DFT results

monoclinic CdGeI₄ (Pm), nanosheet, 2 layers thick by PBE+D3(BJ) → IP 5.85 eV
hexagonal Na3P (P63/mmc), (0001) surface, 17.5 Å film by DFT (PBEsol) → IP 2.67 eV
Ga₂O₃, (100) surface slab, with a thickness of about 12 Å by HSE06@PBE → IP 8.39 eV
orthorhombic ordered Zr₀.₅Ti₀.₅O₂ (Pmma), (100) face, slab thickness = 3.9 Å by r²SCAN+D3(BJ) → IP 7.37 eV
rutile SnO2 (P42/mnm), (100) surface, 4.8 Å film by DFT (PBE) → IP 8.03 eV [observed: SnO2 (P42/mnm): ionisation energy = 8.6 eV]
cubic AlN (F4̄3m), (110) face, slab thickness = 10.8 Å by DFT (r2SCAN) → IP 5.81 eV [observed: AlN (P63mc): ionisation energy = 9.5 eV (air-exposed epitaxial film, unchanged after sputter and anneal, synchrotron ARUPS)]
LaYO3 (P21/m), (010) surface, 7.6 Å film by DFT (PBE) → IP 4.28 eV
rutile HfO2 (P42/mnm), (001) surface, 8.0 Å film by hybrid DFT (HSE06) → IP 6.27 eV
w-BN (P6₃mc), (101̄0) face, slab thickness = 4.4 Å by optB88-vdW → IP 5.98 eV
monoclinic FeAsS (P2₁/c), (010) face, slab thickness = 14.0 Å by hybrid DFT (HSE06) (remark: doubtful: the step to a band edge, which was taken from another method's bands, may not hold here) → IP 5.06 eV
rock-salt AgCl, (110) face, slab thickness = 15.4 Å by hybrid DFT (HSE06) → IP 6.49 eV [observed: AgCl (Fm-3m): ionisation energy = 7.55 eV (UPS)]
SrF2, (110) film, about 8 Å thick by r²SCAN+SOC → IP 6.97 eV